Computed values

Al₂PAs (R3m, no. 160), on the lattice of Ga2PAs | MACE-MPA-0+D3(BJ) (machine-learned potential) | single-crystal elastic constant C44 34.37 GPa | ν_H 0.319 | polycrystalline P-wave velocity 6.853 km s⁻¹ | aggregate shear-wave velocity V_S 3.532 km s⁻¹ | θ_D^el 423.4 K
Mg₃ZnO₄ (R-3m, no. 166), +0.5% uniaxial strain along [0001] | LDA (VWN) | calculated band gap 3.03 eV